compound & system & theory & remark & result \\
\hline
non-crystalline SrTiO3 & reaction Sr-O + HCl → Sr-Cl + H-O of one molecule with one Sr-O bond, lowest identified by screening such bonds & PBE0-D3(BJ) on r2SCAN+rVV10 geometries & the same calculation in r2SCAN+rVV10 missed its lab check on reaction energies; a learned potential made the glass; the search is unsure in glasses with a metal; the attacked bond doesn't fully break & overall reaction energy from the free gas molecule and guest-free glass to the product (negative if downhill) -2.13 eV \\
decomposition of HCHO* to CH2* + O* over Mo(110) in the presence of coadsorbed cyclopentadienyl (Cp) at 2.3 nm⁻² & slab cell with a surface area of 1.75 nm² & RPBE//rev-vdW-DF2 & not checked against measurements & ΔE of reaction with adsorbates at infinite separation -1.44 eV \\
reaction Ni(dmap)2* → Ni(CH3N(CH3)CH2C(CH3)O)(dmap)* + H* on Ni/Si-terminated NiSi(010) (axes b < a < c) & dmap: 1-dimethylamino-2-propoxide & r2SCAN+rVV10//rev-vdW-DF2 & this method puts whole depositions too far uphill & ΔE of reaction with adsorbates at infinite separation -0.38 eV \\
non-crystalline Si2N2O & reaction Si-N + HCl → Si-Cl + H-N of one molecule with one Si-N bond, lowest identified by screening such bonds & r2SCAN on r2SCAN+rVV10 geometries & the same calculation in r2SCAN+rVV10 missed its lab check on reaction energies; a learned potential made the glass & overall reaction energy from the free gas molecule and guest-free glass to the product (negative if downhill) -0.96 eV \\
elementary step CH3C(C)CH3* → CH3C(C)CH2* + H* at the Al/Ru-terminated (110) surface of RuAl & - & rev-vdW-DF2 & not checked against measurements & ΔE of reaction with adsorbates at infinite separation -0.29 eV \\
non-crystalline SiO2 bearing 4.1 surface OH groups per nm² & reaction O-H* + O-Pd(hfac)* → (O)2Pd* + Hhfac (later ligand exchange; following O-H* + Pd(hfac)2 → O-Pd(hfac)* + Hhfac; the grafted Pd is bonded to one O and one OH of the surface), A_cell = 1.45 nm² & RPBE//r2SCAN+rVV10 & not checked against measurements; one patch of a glass that a learned potential made & best-site reaction energy to the separated products 1.53 eV \\
clean GaN(0001) with N adatoms, strained by −3.0% in its plane & reaction 2 N (adatoms) → N2(g) (desorption of a group V dimer) at two adatoms in neighbouring hollows (bare N and bare N), not counting the cost of moving one adatom there from the 2×2 pattern, 0.99 nm² cell & RPBE//r2SCAN+rVV10 & not checked against measurements & energy of reaction to the separated products -0.44 eV \\
hydroxylated α-Al2O3(1-102), with 4.1 terminal OH and 4.1 bridging OH per nm² & etch step HCl(g) → Cl (on 1 Al) + H (on 1 OH) (HCl splitting its H-Cl bond, starting over Al and O), 1.22 nm² cell & r2SCAN+rVV10 & not checked against measurements & E_rxn (product minus isolated reactants) -1.69 eV; lowest-energy-product ΔE for the same dissociation, from separated reactants, bonding may differ from the equation -1.85 eV \\
*CH2N → *HCN + *H over Pt(111) & - & RPBE//rev-vdW-DF2 & not checked against measurements & ΔE of reaction with adsorbates at infinite separation 0.01 eV \\
CH3C(CH2)CH3(ads) → CH3C(CH)CH3(ads) + H(ads) on Si-terminated Mo5Si3(110) & - & optB88-vdW//rev-vdW-DF2 & not checked against measurements & ΔE of reaction with adsorbates at infinite separation 0.21 eV \\
CHOH(a) → CH(a) + OH(a) on the rhodium (100) surface & - & RPBE//rev-vdW-DF2 & not checked against measurements & ΔE of reaction with adsorbates at infinite separation -0.76 eV \\
a-Si3N4 surface model with 4.3 NH2 sites and 4.3 NH sites per nm² & etch step (*N)2(*NH)Si(NH2) + HF(g) + HF(g) → (*N)2SiF(NH2)···*NH2 + HF(g) (HF adding across the Si-N back bond (to *NH), with a second HF as the proton's relay), at the Si coordinated before reaction to four N (1.71, 1.71, 1.81, 1.85 Å), 1.16 nm² cell & RPBE//r2SCAN+rVV10 & not checked against measurements; its edge-sharing tetrahedra may be unusually reactive; one patch of a glass that a learned potential made; one site of one small amorphous model; other bonds change too; the surface is metastable, as it has a lower form & energy of reaction for infinitely separated reactants and products -2.54 eV; ΔE (separated reactants → adsorbed products) -2.71 eV; desorption energy of the gas-phase product 0.17 eV \\
reaction SiOC(CH3)(CHC(CH3)(O))* → acac* + Si* on Sc/Si-terminated ScSi(010) (axes c < a < b) & acac: acetylacetonate & RPBE//rev-vdW-DF2 & not checked against measurements & ΔE of reaction with adsorbates at infinite separation -1.12 eV \\
amorphous sp²-BN & reaction B-N + H2S → B-SH + H-N of one molecule with one B-N bond, lowest identified by screening such bonds & r2SCAN+rVV10 & this method missed its lab check on reaction energies; the glass is a bond-switching model & overall reaction energy from the free gas molecule and guest-free glass to the product (negative if downhill) -2.03 eV \\
H/Ge(001)-(2×1), H-covered everywhere but the reaction site & reaction CH3* + H* → CH4(g) (recombinative desorption) at neighbouring atoms of two dimers in one row (Ge-CH3 and Ge-H), in-plane supercell area 2.56 nm² & HSE06-D3(BJ)//r2SCAN+rVV10 with a ωB97M-V cluster correction & not checked against measurements & energy of reaction to the separated products 1.44 eV; reaction energy to the adsorbed products, before desorption 1.24 eV; E_des of the gaseous product 0.20 eV \\
the reaction SiBrCl2* → SiBrCl* + Cl* on Mo/Si-terminated tetragonal MoSi2(110) & - & rev-vdW-DF2 & not checked against measurements & ΔE of reaction with adsorbates at infinite separation -0.09 eV \\
non-crystalline InGaZnO4 & reaction Zn-O + HBr → Zn-Br + H-O of one molecule with one Zn-O bond, at one 1.97 Å bond picked for a low product, with the attacked Zn bonded to 4 O, and the leaving O to 2 Zn and 2 In at angles of 84°, 113° and 166° to the bond & r2SCAN on r2SCAN+rVV10 geometries & the same calculation in r2SCAN+rVV10 missed its lab check on reaction energies; a learned potential made the glass; other bonds change too; the search is unsure in glasses with a metal; the molecule falls apart with no barrier; the attacked bond doesn't fully break & overall reaction energy from the free gas molecule and guest-free glass to the product (negative if downhill) -0.49 eV \\
hydrogenated a-Si containing 10 atomic percent hydrogen (represented by H12Si108) & reaction Si-Si + H2S → Si-SH + H-Si of one molecule with one Si-Si bond, single site chosen for low TS energy: bond length 2.39 Å, attacked Si bound to 4 Si, leaving Si bound to 4 Si at 94°, 120° and 124° to the reacting bond & r2SCAN on r2SCAN+rVV10 geometries & the same calculation in r2SCAN+rVV10 missed its lab check on reaction energies; a learned potential made the glass; some cells of the glass have a lower form & overall reaction energy from the free gas molecule and guest-free glass to the product (negative if downhill) 0.34 eV \\
reaction Cu(hfac)(cod)* → Cu(CF3C(O)CC(CF3)O)(cod)* + H* on Al/Cu-terminated η2-CuAl(001) (axes b < c < a) & cod: 1,5-cyclooctadiene, hfac: hexafluoroacetylacetonate & RPBE//rev-vdW-DF2 & this method puts whole depositions too far uphill; an adsorbed state has a lower form, perhaps behind a barrier & ΔE of reaction with adsorbates at infinite separation 0.67 eV \\
non-crystalline Nb2O5 & reaction Nb-O + HF → Nb-F + H-O of one molecule with one Nb-O bond, one bond chosen for product stability, 1.88 Å long, coordination 5 O at the attacked Nb and 2 Nb at the leaving O, angle at that O 99° & rev-vdW-DF2 on r2SCAN+rVV10 geometries & the same calculation in r2SCAN+rVV10 missed its lab check on reaction energies; a learned potential made the glass; other bonds change too; the search is unsure in glasses with a metal; the molecule splits at another bond first; the attacked bond doesn't fully break & overall reaction energy from the free gas molecule and guest-free glass to the product (negative if downhill) -1.37 eV \\
CH3OH* dissociating to CH2OH* + H* on Ru(0001) at 3.1 Me-amd/nm² & 1.59 nm² cell, Me-amd: N,N'-dimethylacetamidinate & optB88-vdW//rev-vdW-DF2 & not checked against measurements & ΔE of reaction with adsorbates at infinite separation -0.01 eV \\
reaction Cu(hfac)(vtms)* → Cu(vtms)* + hfac* on Al/Cu-terminated θ-CuAl2(101) & hfac: hexafluoroacetylacetonate, vtms: vinyltrimethylsilane, SiC5H12 & optB88-vdW//rev-vdW-DF2 & this method puts whole depositions too far uphill; the surface itself rearranges & ΔE of reaction with adsorbates at infinite separation -0.77 eV \\
CCCHCHCO(a) → CHCHCC(a) + CO(a) on the iridium (100) surface & - & RPBE//rev-vdW-DF2 & not checked against measurements & ΔE of reaction with adsorbates at infinite separation -0.96 eV \\
the reaction SiH3CH3* → SiH2CH3* + H* on Co/Si-terminated CoSi(100) precovered with 3.4 CO per nm² & 1.17 nm² cell & optB88-vdW//rev-vdW-DF2 & not checked against measurements & ΔE of reaction with adsorbates at infinite separation -0.11 eV \\